Relaxed structures from a DFT study of interstitial Pt in GaAlAs2 (P-4m2)

They can include metastable forms and reference structures, such as a clean host or a free molecule. Learned potentials proposed many of the starting structures, and made any amorphous part.

A periodic cell (Al12As24Ga12Pt), relaxed in r2SCAN with forces of up to 0.22 eV/Å left:
49
Lattice="-4.0142 -8.0284 -5.6691 4.0142 -8.0284 5.6691 -8.0284 4.0142 5.6691" pbc="T T T"
Ga -3.993 -8.027 -5.624
Al -2.004 -10.055 -2.826
Al -6.014 -5.971 -2.758
Al -2.026 -6.03 -2.782
As -2.036 -12.064 -1.418
As -2.022 -8.057 -1.412
As -6.052 -8.018 -1.414
As -2.022 -4.01 -1.398
As -6.039 -3.943 -1.387
Ga -4.041 -8.051 -0.018
Ga -0.026 -8.048 0.026
Ga -8.034 -4.035 0.031
Ga -4.027 -3.951 0.01
Ga -0.094 -12.04 0.082
As -0.049 -10.05 1.448
As -4.061 -10.049 1.411
As -8.034 -6.05 1.426
As -4.041 -6.03 1.372
As 0.001 -5.984 1.37
As 0.001 -2.018 1.444
As -0.011 -14.053 1.472
As -8.032 -2.062 1.497
As -4.003 -2.045 1.54
Al -6.072 -10.083 2.824
Al -6.023 -6.068 2.842
Al -1.976 -5.968 2.806
Al 1.946 -10.019 2.894
Al -2.073 -9.945 2.871
Al 1.964 -6.05 2.855
Al -6.028 -2.043 2.909
Al -1.979 -2.017 2.895
Pt -3.707 -7.722 3.549
As -1.347 -7.969 4.036
As -6.181 -8.096 4.226
As -6.022 -12.047 4.284
As 2.024 -8.025 4.329
As -6.056 -4.074 4.265
As -2.029 -4.022 4.28
As -6.015 -0.005 4.252
Ga -4.052 -4.065 5.676
Ga -0.019 -4.041 5.67
Ga -8.016 0.02 5.656
Ga -4.032 -0.036 5.697
Ga -4.144 -8.065 5.861
Ga 0.12 -8.019 5.931
As -4.061 -2.062 7.091
As -4.05 -6.018 7.171
As 0.007 -5.962 7.196
Al -2.022 -6.018 8.558

A periodic cell (Al12As24Ga12Pt, charge -1, atomic moments summing to 0.6 μB), relaxed in r2SCAN:
49
Lattice="-4.0142 -8.0284 -5.6691 4.0142 -8.0284 5.6691 -8.0284 4.0142 5.6691" pbc="T T T"
Al -5.941 -6.025 -2.841
As -1.91 -12 -1.439
As -6.015 -8.045 -1.443
As -1.944 -4.053 -1.449
As -5.964 -4.017 -1.441
As -2.206 -8.029 -1.251
Ga -3.906 -12.03 -0.008
Ga -12.003 -4.027 0.025
Ga -7.998 -4.016 -0.026
Ga -3.95 -4.02 -0.022
Ga -4.177 -8.007 0.188
As -8.003 -6.101 1.281
As -7.991 -1.917 1.259
As 0.092 -14.061 1.434
As 0.053 -10.025 1.422
As 0.038 -5.997 1.416
As -3.994 -2.03 1.429
As 0.076 -2.011 1.443
As -3.998 -10.068 1.487
As -4.05 -5.954 1.497
Al -1.946 -10.032 2.837
Al -1.969 -5.993 2.817
Al -9.906 -2.118 2.848
Al -6.064 -2.138 2.822
Al -1.956 -2.019 2.822
Al -5.979 -10.009 2.909
Al -9.917 -5.908 2.857
Al -6.099 -5.858 2.875
Pt -7.984 -3.986 3.076
As -6.01 -12.058 4.241
As -1.935 -7.999 4.206
As -5.995 -7.936 4.214
As -6.024 -0.078 4.183
As 2.051 -8.03 4.251
As -1.904 -4.007 4.263
As -5.762 -3.983 4.448
Ga -3.965 -7.904 5.57
Ga -4.029 -0.109 5.575
Ga -7.952 -8.033 5.689
Ga 0.042 -8.046 5.683
Ga -7.995 -3.996 5.662
Ga -7.978 0.021 5.664
Ga -3.764 -4 5.847
As -3.931 -6.036 7.136
As 0.073 -6.021 7.086
As -3.944 -1.975 7.152
Al -1.926 -6.054 8.523
Al -5.973 -6.031 8.513
Al -5.99 -1.992 8.519

A periodic cell (Al12As24Ga12Pt, charge +2), relaxed in r2SCAN with forces of up to 0.23 eV/Å left:
49
Lattice="-4.0142 -8.0284 -5.6691 4.0142 -8.0284 5.6691 -8.0284 4.0142 5.6691" pbc="T T T"
Al -2.022 -9.935 -2.855
Al -6.005 -5.989 -2.822
Al -2.001 -5.98 -2.803
As -6.011 -7.996 -1.443
As -2.015 -7.97 -1.385
As -6.014 -4 -1.409
As -2.003 -3.998 -1.387
As -2.107 -11.799 -1.27
Ga -4.036 -7.998 -0.003
Ga -0.02 -7.975 0.016
Ga -8.017 -4.023 -0.004
Ga -4.011 -3.989 0.009
Ga 0.009 -3.959 0.015
Ga 0.019 -11.997 0.16
As -8.041 -6.035 1.406
As -4.009 -5.995 1.419
As -4.015 -1.996 1.433
As -0.008 -1.965 1.428
As 0.016 -14.032 1.458
As -4.024 -9.977 1.451
As -0.004 -9.935 1.478
As -0.001 -5.954 1.456
As -8.028 -2.053 1.46
Al -6.056 -10.112 2.808
Al -6.024 -5.968 2.792
Al -2.018 -6.02 2.839
Al -6.008 -1.979 2.836
Al -2.012 -1.968 2.829
Al -2.021 -10.033 2.865
Al 2.005 -10.038 2.879
Pt -8.121 -8.683 3.342
As -6.07 -3.98 4.249
As -2.037 -3.988 4.244
As -6.048 0.014 4.242
As -6.021 -12.045 4.266
As -1.986 -8.009 4.256
As 2.008 -8.024 4.284
As -5.949 -7.881 4.322
Ga -4.061 -4.213 5.579
Ga -4.017 0.023 5.581
Ga -8.018 -12.004 5.678
Ga -3.908 -8.109 5.739
Ga 0.002 -8.033 5.687
Ga -0.135 -4.048 5.769
As -3.981 -2.04 6.909
As -4.029 -6.063 7.125
As -0.003 -6.04 7.13
Al -5.994 -2.139 8.428
Al -2.007 -6.016 8.524

A periodic cell (Al12As24Ga12Pt, charge +2, atomic moments summing to 1.2 μB), relaxed in r2SCAN:
49
Lattice="-4.0142 -8.0284 -5.6691 4.0142 -8.0284 5.6691 -8.0284 4.0142 5.6691" pbc="T T T"
Al -6.013 -5.99 -2.811
Al -2.006 -5.995 -2.797
As -2.21 -11.913 -1.449
As -6.011 -8.002 -1.437
As -2.017 -7.999 -1.408
As -6.014 -3.993 -1.406
As -2.014 -3.99 -1.41
Ga -0.01 -16.008 -0.014
Ga -4.027 -7.997 -0.011
Ga -0.015 -7.998 -0.007
Ga -8.01 -4.019 0.007
Ga -4.006 -3.986 0.005
Ga -0.009 -3.961 -0.005
Ga 0.049 -12.015 0.151
As -4.027 -9.984 1.434
As -0.023 -9.968 1.447
As -8.029 -6.02 1.419
As -4.002 -5.992 1.404
As -0.027 -5.975 1.403
As -4.017 -1.997 1.437
As -0.031 -1.955 1.395
As 0.011 -14.041 1.46
As -8.022 -2.057 1.483
Al 1.935 -6.084 2.834
Al -6 -5.959 2.792
Al -2.016 -6.011 2.837
Al -10.071 -5.93 2.776
Al -2.009 -1.975 2.829
Al -5.987 -10.083 2.88
Al -2.03 -10.026 2.869
Al 1.987 -10.027 2.862
Al -6 -1.989 2.854
Pt -8.058 -8.72 3.398
As -2.011 -3.991 4.244
As -6.047 0.018 4.246
As -6.012 -12.05 4.283
As -2.004 -8.004 4.263
As 1.982 -8.024 4.272
As -5.857 -7.91 4.271
As -6.041 -3.988 4.26
Ga -4.023 -4.158 5.618
Ga -4.021 0.05 5.59
Ga -0.004 -8.036 5.695
Ga -3.886 -8.084 5.815
Ga -0.111 -4.042 5.797
As -4.035 -1.997 6.939
As -4.02 -6.031 7.147
As -0.004 -6.042 7.138
Al -2.003 -6.011 8.537

A periodic cell (Al24As48Ga24Pt, charge +2), relaxed in r2SCAN:
97
Lattice="8.0284 0 -11.3381 4.0142 12.0426 -5.6691 8.0284 4.0142 11.3381" pbc="T T T"
Al 10.056 10.097 -14.169
As 10.072 8.047 -12.821
As 10.054 12.054 -12.729
As 14.047 12.052 -12.551
Ga 8.087 4.024 -11.395
Ga 12.017 8.017 -11.326
Ga 11.999 12.05 -11.229
As 8.057 6.013 -9.957
As 8.062 10.013 -9.98
As 8.105 1.967 -9.945
As 12.019 6.006 -9.912
As 12.031 10.009 -9.889
As 16.061 14.079 -9.877
Al 6.051 1.965 -8.512
Al 10.021 6.036 -8.497
Al 10.021 9.997 -8.516
Al 14.047 10.031 -8.493
Al 10.029 2.022 -8.312
As 6.029 12.038 -7.362
As 6.028 8.021 -7.171
As 6.061 4.003 -7.144
As 10.001 8.034 -7.06
As 14.022 8.024 -7.101
As 10.104 12.032 -7.138
As 14.06 12.046 -7.089
As 10.037 4.067 -7.033
Ga 8.034 12.032 -5.913
Ga 8.003 4.033 -5.65
Ga 4.083 8.035 -5.703
Ga 7.962 8.025 -5.691
Ga 12.025 8.026 -5.67
Ga 16.07 12.048 -5.675
Ga 12.066 4.023 -5.644
Ga 12.075 12.037 -5.649
As 4.05 2.036 -4.303
As 4.042 6.035 -4.279
As 16.046 10.038 -4.274
As 4.096 10.112 -4.272
As 12.021 14.053 -4.25
As 16.079 14.061 -4.255
As 8.02 2.047 -4.208
As 8.001 6.043 -4.23
As 12.028 6.034 -4.242
As 12.02 10.028 -4.239
As 7.949 10.083 -4.248
Pt 6.021 12.055 -4.231
Al 14.05 6.048 -2.873
Al 6.005 2.035 -2.833
Al 10.032 2.019 -2.811
Al 6.001 6.007 -2.816
Al 10.021 6.03 -2.837
Al 14.055 10.027 -2.843
Al 10.018 10.075 -2.825
Al 10.013 13.998 -2.82
Al 14.051 14.049 -2.844
Al 6.023 10.031 -2.638
As 2.007 4.022 -1.513
As 13.993 4.028 -1.476
As 5.988 4.005 -1.38
As 10.017 4.03 -1.414
As 6.021 7.983 -1.358
As 10.014 8.045 -1.441
As 14.06 8.018 -1.417
As 10.009 12.035 -1.39
As 14.061 12.036 -1.449
Ga 16.084 12.029 -0.066
Ga 3.935 4.019 -0.025
Ga 8.013 4.027 0.011
Ga 12.018 4.027 0.006
Ga 8.054 8.028 0.036
Ga 12.041 8.042 -0.022
Ga 12.053 12.027 -0.033
Ga 8.066 12.04 0.116
As 3.941 1.938 1.393
As 8.039 6.023 1.441
As 12.07 6.038 1.405
As 12.048 10.039 1.401
As 12.019 14.037 1.361
As 8.052 10.02 1.478
Al 14.055 13.99 2.689
Al 6.012 6.018 2.82
Al 10.061 6.022 2.828
Al 14.068 10.01 2.773
Al 10.055 14.038 2.822
Al 10.075 10.039 2.856
As 5.993 3.998 4.209
As 10.034 4.013 4.229
As 10.049 8.028 4.238
As 10.065 12.063 4.267
Ga 8.016 4.006 5.624
Ga 8.017 8.044 5.623
Ga 12.075 8.045 5.612
Ga 12.03 4.016 5.65
As 7.996 6.035 7.02
Al 10.034 6.07 8.353
Al 10.041 10.063 8.436
Ga 8.034 4.032 11.089

A periodic cell (Al12As24Ga12Pt, charge +1, atomic moments summing to 0.6 μB), relaxed in r2SCAN with forces of up to 0.17 eV/Å left:
49
Lattice="-4.0142 -8.0284 -5.6691 4.0142 -8.0284 5.6691 -8.0284 4.0142 5.6691" pbc="T T T"
Al -5.997 -6.057 -2.817
As -2.022 -12.1 -1.418
As -5.994 -8.067 -1.43
As -2.029 -8.073 -1.448
As -5.991 -4.06 -1.405
As -2.01 -4.052 -1.415
Ga -4.006 -8.065 0.008
Ga -7.988 -4.069 0.014
Ga -4.003 -4.06 0.025
Ga -11.871 -4.077 0.074
As -0.102 -10.202 1.315
As 0.031 -14.084 1.443
As -4.003 -10.075 1.416
As -8.018 -6.078 1.417
As -4.014 -6.07 1.429
As -0.088 -5.988 1.366
As -8.004 -2.064 1.426
As 0.02 -2.087 1.449
As -4.002 -2.08 1.464
Pt 0.854 -8.142 2.487
Al -5.998 -10.086 2.812
Al -2.011 -10.1 2.841
Al -10.007 -6.08 2.834
Al -6.018 -6.065 2.821
Al -6.013 -2.07 2.846
Al -10.002 -2.041 2.833
Al -2.028 -6.046 2.857
Al -1.995 -2.058 2.861
As -5.966 -12.082 4.239
As -5.963 -8.084 4.209
As -1.959 -8.079 4.242
As -6.015 -4.075 4.245
As -5.974 -0.052 4.232
As -2.006 -4.056 4.272
As 2.044 -7.966 4.54
Ga -7.976 -8.203 5.54
Ga -8.04 -4.085 5.59
Ga -7.986 0.02 5.58
Ga -3.967 -8.107 5.655
Ga -4.022 -4.069 5.686
Ga -0.005 -4.064 5.692
Ga -3.973 -0.044 5.662
Ga -0.038 -8.066 5.797
As -3.955 -6.1 7.065
As 0.011 -6.033 7.144
As -3.976 -2.045 7.072
Al -5.99 -6.207 8.376
Al -5.996 -1.973 8.419
Al -1.99 -6.066 8.522

A periodic cell (Al12As24Ga12Pt, charge +1, atomic moments summing to 0.6 μB), relaxed in r2SCAN with forces of up to 0.16 eV/Å left:
49
Lattice="-4.0142 -8.0284 -5.6691 4.0142 -8.0284 5.6691 -8.0284 4.0142 5.6691" pbc="T T T"
Al -6.051 -6.008 -2.863
As -2.111 -4.117 -1.638
As -6.082 -3.991 -1.456
As -2.03 -12.117 -1.411
As -2.035 -8.103 -1.421
As -6.065 -7.979 -1.415
Ga -4.092 -4.143 -0.079
Ga -0.011 -12.039 -0.012
Ga -4.051 -8.062 -0.012
Ga -8.071 -4.045 -0.026
Pt -1.941 -2.864 0.549
As -0.032 -14.029 1.403
As -4.04 -10.044 1.408
As -0.042 -10.043 1.395
As -4.051 -6.061 1.407
As -0.005 -6.085 1.412
As -8.042 -6.038 1.403
As -8.052 -2.038 1.377
As -4.107 -1.892 1.418
As 0.044 -1.809 1.526
Al -6.04 -10.046 2.816
Al -2.035 -10.004 2.81
Al -6.046 -6.057 2.821
Al -2.032 -5.977 2.792
Al -10.053 -2.184 2.757
Al -6.096 -2.074 2.842
Al -9.983 -6.12 2.874
Al -2.048 -1.989 2.927
As -6.048 -12.054 4.213
As -6.05 -8.051 4.231
As 1.972 -8.071 4.224
As -2.054 -7.993 4.201
As -6.037 -4.057 4.236
As -6.024 -0.01 4.206
As -2.031 -4.017 4.263
Ga -8.048 -11.982 5.619
Ga -4.042 -8.036 5.641
Ga -0.058 -7.961 5.616
Ga -8.043 -4.052 5.645
Ga -8.016 -0.188 5.557
Ga -4.033 -4.033 5.669
Ga -0.027 -4.012 5.669
Ga -4.045 -0.025 5.678
As -4.041 -6.041 7.065
As -0.033 -6.003 7.083
As -4.032 -2.03 7.077
Al -6.058 -6.037 8.439
Al -2.047 -6.023 8.473
Al -6.028 -2.055 8.488

A periodic cell (Al12As24Ga12Pt), relaxed in r2SCAN with forces of up to 0.11 eV/Å left:
49
Lattice="-4.0142 -8.0284 -5.6691 4.0142 -8.0284 5.6691 -8.0284 4.0142 5.6691" pbc="T T T"
Al -5.986 -5.999 -2.83
As -1.919 -11.969 -1.495
As -2.016 -8.031 -1.467
As -1.995 -4.025 -1.455
As -5.968 -8.001 -1.433
As -5.961 -4.007 -1.414
Ga -4.076 -11.957 0.005
Ga -7.995 -7.993 -0.047
Ga -3.979 -8.003 0.007
Ga -7.976 -4.014 -0.016
Ga -3.964 -4.034 0.002
As 0.008 -14.034 1.393
As -3.974 -10.004 1.428
As -0.025 -10.013 1.369
As -8.003 -6.015 1.406
As -3.94 -6.016 1.445
As 0.031 -6.026 1.363
As -8.009 -2.008 1.401
As -3.971 -2.046 1.444
As -0.003 -2.013 1.375
Al 1.943 -10.082 2.775
Al -5.995 -10.039 2.821
Al -1.979 -10.048 2.836
Al -10.051 -5.984 2.757
Al -5.983 -6.02 2.806
Al -10.024 -2.01 2.805
Al -6.011 -1.997 2.821
Al -1.962 -1.973 2.838
Al -1.905 -6.021 2.866
As 2.192 -8.086 4.108
As -5.971 -12.034 4.242
As -2.034 -8.053 4.234
As -6.006 -8.024 4.212
As -6.022 -4.014 4.207
As -2.034 -3.983 4.219
As -6.014 0.009 4.225
Pt 1.012 -6.093 4.988
Ga -7.994 -8.014 5.642
Ga -4.027 -8.041 5.646
Ga -8.035 -4 5.605
Ga -4.03 -4.004 5.644
Ga -8.022 -0.013 5.631
Ga -7.966 -12.031 5.653
Ga -0.108 -8.107 5.744
As -3.943 -1.978 7.019
As -4.07 -6.025 7.051
As -0.061 -5.966 7.27
Al -5.944 -2.002 8.381
Al -2.128 -6.008 8.52

A periodic cell (Al12As24Ga12Pt), relaxed in r2SCAN:
49
Lattice="-4.0142 -8.0284 -5.6691 4.0142 -8.0284 5.6691 -8.0284 4.0142 5.6691" pbc="T T T"
Al -6.01 -6.019 -2.861
Al -2.041 -10.019 -2.792
As -5.98 -3.925 -1.637
As -2.008 -12.049 -1.414
As -6.012 -7.997 -1.407
As -1.986 -8.02 -1.417
As -1.959 -4.034 -1.447
Ga -8.096 -3.948 -0.08
Ga -3.992 -12.063 0.028
Ga -0.006 -12.062 0.012
Ga -3.992 -8.055 0.002
Ga -3.897 -3.959 -0.013
Pt -6.01 -5.094 0.569
As 0.007 -14.086 1.401
As -4.004 -10.048 1.414
As 0.015 -10.028 1.408
As -8.123 -6.16 1.445
As 0.029 -6.022 1.43
As -8.046 -2.002 1.4
As -3.975 -1.985 1.425
As 0.004 -2.03 1.418
As -3.921 -6.151 1.523
Al -6.013 -10.078 2.818
Al -1.996 -9.895 2.792
Al -6.019 -2.1 2.782
Al -10.04 -2.024 2.817
Al -1.988 -1.969 2.847
Al -6.042 -6.092 2.889
Al -1.928 -5.946 2.893
As -6.051 -12.107 4.196
As 2.015 -8.039 4.237
As -6.02 -0.082 4.201
As -6.035 -8.099 4.258
As -1.995 -7.97 4.266
As -6.013 -4.058 4.254
As -1.985 -3.959 4.278
Ga -4.037 -0.08 5.649
Ga -4.026 -8.031 5.659
Ga 0.022 -8.034 5.666
Ga -8.001 -4.01 5.673
Ga -4.011 -4.039 5.674
Ga -7.99 -0.024 5.662
Ga -8.024 3.979 5.66
As -4.014 -6.044 7.08
As 0.007 -6.049 7.086
As -4.007 -2.055 7.09
Al -2.002 -6.097 8.481
Al -6.016 -6.025 8.498
Al -5.999 -2.011 8.51

A periodic cell (Al12As24Ga12Pt, charge -1, atomic moments summing to 0.5 μB), relaxed in r2SCAN:
49
Lattice="-4.0142 -8.0284 -5.6691 4.0142 -8.0284 5.6691 -8.0284 4.0142 5.6691" pbc="T T T"
Al -2.016 -10.092 -2.824
Al -2.02 -6.05 -2.846
Al -6.068 -6.009 -2.8
As -2.023 -12.103 -1.435
As -2.046 -8.068 -1.438
As -2.033 -4.052 -1.444
As -6.016 -4.048 -1.379
As -6.044 -8.077 -1.287
Ga -0.038 -8.086 -0.002
Ga -8.009 -4.06 0.046
Ga -4.006 -4.094 0.017
Ga -4.009 -8.067 0.059
As 0.036 -13.94 1.405
As -0.041 -10.084 1.395
As -0.028 -6.084 1.391
As 0.059 -2.207 1.399
As -8.035 -2.052 1.434
As -3.98 -10.079 1.454
As -8.028 -6.058 1.456
As -3.971 -6.061 1.464
As -4.046 -2.152 1.462
Pt -1.309 -0.057 1.858
Al -6.009 -10.065 2.819
Al -5.996 -6.061 2.832
Al 1.975 -6.063 2.788
Al -6.037 -2.081 2.841
Al -1.987 -10.056 2.893
Al -1.973 -6.109 2.895
Al -2.037 -2.131 2.866
As 2.025 -8.081 4.13
As -5.961 -12.081 4.227
As -5.968 -8.066 4.226
As -6.017 -0.063 4.223
As -1.857 -8.085 4.336
As -6.041 -4.072 4.264
As -2.008 -4.089 4.288
Ga -8.015 -8.025 5.599
Ga -8.046 -0.105 5.604
Ga -3.933 -8.089 5.653
Ga -4.029 -4.077 5.688
Ga 0.001 -4.038 5.695
Ga -4.055 -0.046 5.72
Ga 0.287 -8.084 5.883
As -4.038 -6.09 7.084
As -0.047 -5.995 7.131
As -4.028 -2.072 7.103
Al -6.059 -6.086 8.446
Al -2.045 -6.071 8.503
Ga -3.974 -4.043 11.19

A periodic cell (Al12As24Ga12Pt, charge -1, atomic moments summing to 0.5 μB), relaxed in r2SCAN with forces of up to 0.13 eV/Å left:
49
Lattice="-4.0142 -8.0284 -5.6691 4.0142 -8.0284 5.6691 -8.0284 4.0142 5.6691" pbc="T T T"
Al -5.993 -6.004 -2.91
As -2.032 -8.046 -1.612
As -1.967 -12.038 -1.492
As -6.077 -8.037 -1.539
As -6.016 -4.034 -1.473
As -1.97 -4.042 -1.499
Ga -4.068 -8.055 -0.207
Ga -3.985 -3.992 -0.097
Ga -8.016 -4.027 -0.039
Ga -0.349 -8.042 0.208
As 0.018 -14.06 1.333
As -4.049 -10.17 1.348
As -0.015 -2.026 1.347
As 0.086 -10.158 1.392
As -8.018 -6.04 1.358
As -4.109 -5.906 1.368
As 0.057 -5.916 1.399
As -8.001 -2.019 1.365
As -4.015 -2.04 1.374
Pt -2.6 -7.99 1.725
Al -10.031 -6.047 2.721
Al -10.013 -2.017 2.726
Al -5.998 -10.061 2.775
Al -1.945 -10.096 2.771
Al -6.047 -5.954 2.839
Al -1.972 -5.926 2.794
Al -6.018 -2.068 2.819
Al -2.015 -2.041 2.764
As -6.009 -12.055 4.205
As -5.95 -8.036 4.156
As 2.035 -8.042 4.179
As -2.042 -3.989 4.231
As -5.992 0.001 4.152
As -1.961 -8.035 4.281
As -6.185 -4.003 4.319
Ga -7.953 -8.056 5.573
Ga -3.966 -8.03 5.643
Ga 0.022 -4.065 5.567
Ga -4.091 -4.012 5.614
Ga -7.981 0.01 5.583
Ga -4.016 -0.012 5.62
Ga 0.064 -8.051 5.651
As -3.971 -6.009 7.04
As 0.042 -6.023 7.023
As -3.993 -2.013 7.04
Al -1.959 -6.01 8.432
Al -5.954 -6.046 8.452
Al -5.978 -1.998 8.455
Ga -4.002 -4.034 11.289

A periodic cell (Al12As24Ga12Pt), relaxed in r2SCAN with forces of up to 0.19 eV/Å left:
49
Lattice="-4.0142 -8.0284 -5.6691 4.0142 -8.0284 5.6691 -8.0284 4.0142 5.6691" pbc="T T T"
Al -2.05 -10.009 -2.834
Al -6.004 -5.99 -2.823
Al -2.017 -5.991 -2.817
As -2.233 -11.952 -1.381
As -6.013 -8.002 -1.44
As -2.019 -7.999 -1.431
As -6.022 -3.993 -1.408
As -2.019 -3.984 -1.422
Ga -4.018 -8.008 -0.007
Ga -0.025 -7.989 -0.003
Ga -8.023 -4.04 0.028
Ga -4.012 -3.994 0.009
Ga -0.019 -3.977 0.005
Ga -0.025 -11.985 0.068
As 0.003 -14.01 1.432
As -0.014 -9.977 1.437
As -8.037 -6.062 1.439
As -4.009 -6.002 1.412
As -0.016 -5.989 1.406
As -4.011 -1.994 1.435
As -0.018 -1.958 1.396
As -4.024 -9.987 1.45
As -8.014 -2.054 1.479
Al 1.99 -10.011 2.85
Al -6.004 -6.011 2.837
Al -2.007 -6.008 2.836
Al 1.971 -5.998 2.826
Al -2.001 -1.984 2.838
Al -5.997 -9.998 2.875
Al -2.016 -10.012 2.857
Al -6.001 -1.99 2.864
Pt -8.044 -8.672 3.33
As 2.001 -8 4.236
As -6.056 -4.003 4.239
As -2.034 -4.006 4.247
As -6.002 -12.018 4.267
As -1.984 -8.007 4.265
As -5.842 -7.921 4.337
As -6.045 0.02 4.251
Ga -8.032 -11.983 5.65
Ga -4.054 -4.147 5.628
Ga -4.016 -0.013 5.624
Ga 0.022 -8.023 5.677
Ga -3.891 -8.075 5.801
Ga -0.137 -4.011 5.805
As -3.994 -2.067 6.932
As -4.003 -6.04 7.148
As -0.009 -6.037 7.137
Al -2.002 -5.995 8.554

A periodic cell (Al12As24Ga12Pt, charge +1, atomic moments summing to 0.6 μB), relaxed in r2SCAN with forces of up to 0.17 eV/Å left:
49
Lattice="-4.0142 -8.0284 -5.6691 4.0142 -8.0284 5.6691 -8.0284 4.0142 5.6691" pbc="T T T"
Al -2.033 -9.954 -2.847
Al -6.005 -5.99 -2.822
Al -2.005 -5.981 -2.807
As -6.011 -8 -1.442
As -2.014 -7.977 -1.403
As -6.017 -3.997 -1.411
As -2.008 -3.986 -1.404
As -2.155 -11.85 -1.313
Ga -4.028 -8.005 -0.004
Ga -0.019 -7.979 0.012
Ga -8.02 -4.03 0.007
Ga -4.011 -3.994 0.008
Ga -0.001 -3.959 0.011
Ga 0.018 -11.99 0.128
As -4.025 -9.99 1.445
As -8.039 -6.044 1.421
As -4.012 -6.001 1.415
As -0.012 -5.964 1.431
As -4.014 -1.998 1.433
As -0.013 -1.956 1.415
As 0.013 -14.024 1.45
As -0.01 -9.955 1.46
As -8.02 -2.055 1.468
Al -6.031 -10.055 2.839
Al -6.016 -5.98 2.814
Al -2.017 -6.015 2.837
Al -2.008 -1.976 2.834
Al -2.021 -10.024 2.859
Al 1.997 -10.022 2.866
Al -6.004 -1.985 2.851
Pt -8.114 -8.7 3.35
As -6.058 -3.989 4.249
As -2.034 -4.001 4.239
As -6.044 0.018 4.245
As -6.013 -12.032 4.261
As -1.986 -8.011 4.255
As 2.004 -8.017 4.264
As -5.907 -7.902 4.325
Ga -4.049 -4.18 5.607
Ga -4.016 0.009 5.603
Ga -8.024 -11.992 5.665
Ga 0.008 -8.032 5.682
Ga -3.898 -8.097 5.764
Ga -0.139 -4.039 5.784
As -3.985 -2.055 6.916
As -4.02 -6.058 7.132
As -0.007 -6.044 7.131
Al -2.007 -6.008 8.535
Al -6.027 -2.078 8.453

A periodic cell (Al12As24Ga12Pt), relaxed in r2SCAN:
49
Lattice="-4.0142 -8.0284 -5.6691 4.0142 -8.0284 5.6691 -8.0284 4.0142 5.6691" pbc="T T T"
Al -6.091 -6.082 -2.789
Al -2.01 -5.941 -2.77
As -2.017 -11.949 -1.462
As -5.982 -4.013 -1.455
As -6.009 -8.072 -1.401
As -1.989 -7.966 -1.401
As -1.995 -3.944 -1.391
Ga -4.005 -12.033 -0.012
Ga -0.036 -11.994 -0.009
Ga -8.014 -8.043 0.014
Ga -3.989 -8.023 0.011
Ga 0.004 -8.007 0.023
Ga -7.934 -4.077 -0.027
Ga -4.004 -4.007 0.011
Ga 0.004 -4.024 0.016
Pt -10.071 -2.975 0.59
As -4.006 -10.033 1.412
As 0.005 -10.006 1.422
As -7.981 -6.046 1.428
As -4.005 -6.02 1.428
As 0.013 -6.01 1.437
As -4.01 -2.007 1.427
As -0.021 -2.033 1.428
As -0.089 -13.918 1.498
As -7.948 -1.902 1.493
Al -6.011 -10.073 2.818
Al -2.005 -10.026 2.819
Al -1.998 -6.025 2.836
Al -10.024 -5.905 2.785
Al -2.011 -2.039 2.845
Al -5.996 -6.084 2.86
Al -5.967 -2.096 2.892
As -6.005 -12.164 4.05
As -2.007 -8.032 4.232
As 1.964 -7.981 4.198
As -6.032 -8.092 4.264
As -6.013 -4.085 4.279
As -2.013 -4.033 4.258
As -6.011 -0.081 4.276
Ga 3.909 -8.115 5.616
Ga -4.008 -8.007 5.654
Ga -0.008 -8.036 5.66
Ga -4.005 -4.015 5.691
As -4.022 -6.024 7.079
As -0.011 -6.036 7.067
As -4.007 -2.008 7.096
Al -2.017 -6.187 8.463
Al -6.017 -5.996 8.493
Al -6.005 -1.932 8.504
